{"formula": "amorphous SiO2 with a methylated surface, used as a model of SiOCH, having 2.8 Si-CH3 and 1.4 OH per square nanometer", "case": "reaction O-H* + Mo(NMe2)4 → O-Mo(NMe2)3* + HNMe2 (Mo(NMe2)4 = tetrakis(dimethylamido)molybdenum), 1.45 nm² cell", "xc": "r2SCAN+rVV10", "remark": "one patch of a glass that a learned potential made; the slab may have a lower form", "Bader charge of the reacting O atom at the transition state [e]": -1.54, "Bader charge of the reacting H atom at the transition state [e]": 0.59, "Bader charge of the reacting Mo atom at the transition state [e]": 1.87, "Bader charge of the reacting N atom at the transition state [e]": -1.17}
{"formula": "amorphous HfO2 with 6.7×10¹⁴ OH/cm²", "case": "reaction O-H* + Ru(EtCp)2 → O-Ru(EtCp)* + EtCpH (Ru(EtCp)2 = bis(ethylcyclopentadienyl)ruthenium) at a full inhibitor layer of butanethiol (bound by BuSH + OH* → C4H9S* + H2O; 3.3 per nm²), less one molecule per cell,, 1.19 nm² cell", "xc": "r2SCAN+rVV10", "remark": "one patch of a glass that a learned potential made", "Bader charge of the reacting O atom at the transition state [e]": -1.22, "Bader charge of the reacting H atom at the transition state [e]": 0.41, "Bader charge of the reacting Ru atom at the transition state [e]": 0.80, "Bader charge of the reacting C atom at the transition state [e]": -0.18}